intermetallic Ti3NiAl5 in Imma | DFT (r2SCAN) | mass per unit volume: 4.11 g/cc | energy relative to competing phases: 16 meV atom⁻¹ | cohesive energy per atom: 4.58 eV per atom | DOS(EF): 0.62 per eV per atom
palladium platinum tin oxide PdPtSnO6 in R3 | r²SCAN+rVV10 | average volume per atom: 11.8 Å³ per atom
PNH3Cl3 in Cm | r²SCAN+D4 | mass per unit volume: 1.77 g/cc | energy relative to competing phases: 113 meV atom⁻¹
thallium copper iron fluoride Tl2CuFeF6 in Fm-3m | r²SCAN+rVV10 | average volume per atom: 14.2 Å³ per atom
LiH6AsO6 in Pc | r²SCAN+rVV10 | mass per unit volume: 3.10 g/cc | energy relative to competing phases: -6 meV atom⁻¹ | cohesive energy per atom: 3.88 eV per atom
LaCBr in C2/m | r²SCAN+rVV10 | ΔEf: -1.32 eV per atom
cobalt ruthenium bromide CoRuBr6 in C2 | r²SCAN+U+rVV10 | theoretical minimum direct band gap: 0.24 eV
CaIr4Zn2Ge2 in I4mm | DFT (r2SCAN) | ΔEf: -0.40 eV per atom